formula  space group  system  theory  result
Ag2HgSnSSe3  No. 8  -  DFT-r2SCAN  enthalpy of formation -0.29 eV/atom
calcium scandium gold sulfide (Ca2ScAuS6)  No. 225  -  DFT-HSE06  average DOS within approximately ±0.2 eV of the Fermi level 0.233 states/eV per atom
Mn4FeIr3  I4/mmm  -  r²SCAN-L  total magnetic moment per atom 1.87 Bohr magnetons per atom
Ga2SbP  No. 26  in the Ga2AsP lattice  DD-r²SCANH  calculated band gap 1.01 eV